Simulation summary

Zr<sub>2</sub>HgAl (P4/mmm, No. 123) was studied in r²SCAN, where its volume equals 20.1 Å³/atom. Within GAM, MgGeIn2Ga2O8 (Cm) is found to have a hole mass (harmonic mean over directions) of 1.998 m_e.